Calculated properties

orthorhombic La₃AlO₆ (Cmc2₁, orthorhombic), at 600 K by r2SCAN => phonon thermal conductivity (κph) 1.8 W/mK, lattice thermal conductivity κ_pure of isotopically pure material 1.8 W/mK, lattice thermal conductivity at a grain size of 100 nm 1.5 W/mK, lattice thermal diffusivity 0.72 mm²/s, isochoric heat capacity Cv 2.50 MJ/(m³ K), heat-capacity-weighted anharmonic linewidth (% of frequency) 5.4
rhombohedral SrLaAsTe (R3m, rhombohedral), at 300 K by r2SCAN+rVV10 => κL along a 6.9 W/mK, κL along b 6.9 W/mK, κ_lat (c axis) 6.2 W/mK
monoclinic La₂Cl₅ (P2₁/m, monoclinic), at 300 K by r2SCAN+rVV10 => κL along a 1.8 W/mK, κL along b 3.7 W/mK, κ_lat (c axis) 2.2 W/mK
X2-lutetium orthosilicate (C2/c, monoclinic), at 300 K by r2SCAN => phonon thermal conductivity (κph) 3.5 W/mK, lattice thermal conductivity κ_pure of isotopically pure material 3.5 W/mK, lattice thermal conductivity at a grain size of 100 nm 2.4 W/mK, lattice thermal diffusivity 1.5 mm²/s, isochoric heat capacity Cv 2.34 MJ/(m³ K), heat-capacity-weighted anharmonic linewidth (% of frequency) 1.8 [experiment: thermal conductivity = 5.3 W/(m K) (monoclinic C, single crystal)]